When BaAl₂As₂ (space group P2₁/c) is calculated with r2SCAN meta-GGA, the density is 4.30 g/cc and the decomposition energy (negative if stable) is 6 meV atom⁻¹.
We ran r2SCAN meta-GGA on Be2Si2SbAs3 (space group Pc) and found that its density is 4.31 g/cc, its decomposition energy (negative if stable) is 42 meV atom⁻¹ and its E_coh is 3.69 eV per atom.
We ran r2SCAN+rVV10 on V₂Mo₂O₁₁ (space group C2) and found that its density is 3.94 g/cc, its decomposition energy (negative if stable) is 28 meV atom⁻¹ and its E_coh is 5.80 eV per atom.
When Ti₃O (space group P6₃/mmc) is calculated with r2SCAN meta-GGA, the density is 4.93 g/cc, the decomposition energy (negative if stable) is 108 meV atom⁻¹, the E_coh is 5.65 eV per atom and the density of states at the Fermi level is 0.62 per eV per atom.
When ZrSn₂N₄ (space group P4₁22) is calculated with r2SCAN+rVV10, the density is 6.85 g/cc and the E_coh is 5.15 eV per atom.
We ran r2SCAN meta-GGA on InPO₄ (indium phosphate) (space group Pnma) and found that its density is 4.57 g/cc, its decomposition energy (negative if stable) is 16 meV atom⁻¹ and its E_coh is 5.09 eV per atom. Measurements on InPO4 (Cmcm) find a density of 4.9 g/cm³.
We ran r2SCAN+U on LiFeAl₄O₈ (space group F4̄3m) and found that its density is 3.85 g/cc and its decomposition energy (negative if stable) is 36 meV atom⁻¹.
We ran r2SCAN+rVV10 on YBe2 (space group P6/mmm) and found that its density is 3.53 g/cc, its decomposition energy (negative if stable) is 182 meV atom⁻¹, its E_coh is 4.00 eV per atom and its density of states at the Fermi level is 0.80 per eV per atom.
We ran r2SCAN meta-GGA on NbIr₃PdAl (space group C2/m) and found that its density is 15.12 g/cc, its decomposition energy (negative if stable) is 76 meV atom⁻¹, its E_coh is 6.63 eV per atom and its density of states at the Fermi level is 0.33 per eV per atom.
When CuPdVO₆ (space group P4̄2₁m) is calculated with r2SCAN meta-GGA, the density is 5.86 g/cc, the decomposition energy (negative if stable) is 94 meV atom⁻¹, the E_coh is 4.51 eV per atom and the density of states at the Fermi level is 0.22 per eV per atom.
We ran r2SCAN+U on RbNiO2 (space group C2/m) and found that its density is 3.77 g/cc and its decomposition energy (negative if stable) is 2 meV atom⁻¹.
We ran r2SCAN meta-GGA on La₈Ni₄Br₇ (space group C2/m) and found that its density is 6.00 g/cc, its decomposition energy (negative if stable) is 6 meV atom⁻¹, its E_coh is 4.46 eV per atom and its density of states at the Fermi level is 0.26 per eV per atom.
We ran r2SCAN+rVV10 on Ba₂MgO₃ (space group Immm) and found that its density is 5.51 g/cc, its decomposition energy (negative if stable) is 190 meV atom⁻¹ and its E_coh is 5.17 eV per atom.
We ran r2SCAN+rVV10 on KHTe2O6F2 (space group P1) and found that its density is 3.89 g/cc, its decomposition energy (negative if stable) is 30 meV atom⁻¹ and its E_coh is 3.73 eV per atom.
When Li₃GdN₂ (space group Ia3̄) is calculated with r2SCAN+rVV10, the density is 4.75 g/cc, the decomposition energy (negative if stable) is 9 meV atom⁻¹ and the E_coh is 4.04 eV per atom.
When Li₈ThTe₆ (space group R3̄) is calculated with r2SCAN+rVV10, the density is 4.58 g/cc, the decomposition energy (negative if stable) is 12 meV atom⁻¹ and the E_coh is 3.50 eV per atom.